Task: estimate the PBEsol result for tetragonal Ag4NaBr5 (I4/mmm, tetragonal).
Answer: average volume per atom 23.3 Å³/atom

Task: estimate the PBEsol result for monoclinic NiHfSi4 (C2/m, monoclinic).
Answer: average volume per atom 15.2 Å³/atom

Q: What does HSEsol give for monoclinic GaInAlBAs4 (Pm, monoclinic)?
A: The electron band mass is 0.21 m₀.

Q: What does PBEsol give for orthorhombic AuAg2Ti (Fmmm, orthorhombic) (remark: doubtful: it relaxed to a cell whose proportions differ from the given one's by over 8%)?
A: The magnetic moment is 0.09 μ_B/atom.